At the r2SCAN level, Rh on the Ir site (Rh_Ir) in Al4EuIrSi2 (space group P4/mmm) (sublattice concentration 1/4) shows a mean density of states in a window of roughly ±0.4 eV centred on EF of 0.440 states/eV per atom, a spin polarisation near the Fermi level of 48.58 %, a total magnetization of the cell of 27.35 Bohr magnetons and a maximum spin magnetic moment on a single atom of 6.826 Bohr magnetons. According to r²SCAN+D3(BJ), a neutral Pd vacancy defect (Vac_Pd) (site 2 of 3) in GePd3Y4 (space group Pmm2) (32-atom simulation cell) has a mean density of states in a window of roughly ±0.4 eV centred on EF of 0.648 states/eV per atom. At the OFR2 level, Pt2Cu5Ge (space group Pbam) shows a mean density of states in a window of roughly ±0.4 eV centred on EF of 0.331 states/eV per atom. According to HSE06, AgPd2Zn (space group Fm-3m) has a mean density of states in a window of roughly ±0.4 eV centred on EF of 0.176 states/eV per atom. According to AM05, As on the Al site (As_Al) in NiAl2O4 (nickel(II) aluminate) (space group Fd-3m) (25% As doping) has a mean density of states in a window of roughly ±0.4 eV centred on EF of 0.526 states/eV per atom, a spin polarisation near the Fermi level of -77.69 %, a total magnetization of the cell of 3.709 Bohr magnetons and a maximum spin magnetic moment on a single atom of 1.360 Bohr magnetons. According to PBEsol, Hf on the U site (Hf_U) in Ni4UZn (space group F-43m) (sublattice concentration 1/4) has a mean density of states in a window of roughly ±0.4 eV centred on EF of 1.056 states/eV per atom. At the PBEsol level, Ni2Cu2Al3 (space group I4mm) shows a mean density of states in a window of roughly ±0.4 eV centred on EF of 0.350 states/eV per atom. At the r2SCAN level, Ti substituting for Sc in Sc4MoAl3 (space group I4/mmm) (25% Ti) shows a mean density of states in a window of roughly ±0.4 eV centred on EF of 0.455 states/eV per atom. According to HISS, NbSi4C5 (space group I-4m2) has a mean density of states in a window of roughly ±0.4 eV centred on EF of 0.221 states/eV per atom. According to TM, CuSbSe (space group P213) has a mean density of states in a window of roughly ±0.4 eV centred on EF of 0.493 states/eV per atom. According to r²SCAN+D3(BJ)-ATM, Li on the Ga site (Li_Ga) (site 2 of 3) in Ba2Ga4In3Sn (space group C222) (sublattice concentration 1/12) has a mean density of states in a window of roughly ±0.4 eV centred on EF of 0.299 states/eV per atom. At the HSE12s level, NiCo2O4 (space group Imma) shows a mean density of states in a window of roughly ±0.4 eV centred on EF of 0.000 states/eV per atom and a maximum spin magnetic moment on a single atom of 2.629 Bohr magnetons. According to PBEsol, neutral Si on the Ir site (Si_Ir) in Ir2Si2Sr (space group I4/mmm) (45-atom simulation cell) has a mean density of states in a window of roughly ±0.4 eV centred on EF of 0.343 states/eV per atom. According to r²SCAN-L, Cu2Mg (space group P63/mmc) has a mean density of states in a window of roughly ±0.4 eV centred on EF of 0.374 states/eV per atom. According to HSE03, P substituting for Se (3-fold site) in Sb3Se4 (space group R-3m) (1 in 16) has a mean density of states in a window of roughly ±0.4 eV centred on EF of 0.327 states/eV per atom. At the HSE06 level, a neutral Sn interstitial (Sn_i) in CoSn8 (space group P31m) (27-atom simulation cell) shows a mean density of states in a window of roughly ±0.4 eV centred on EF of 0.372 states/eV per atom.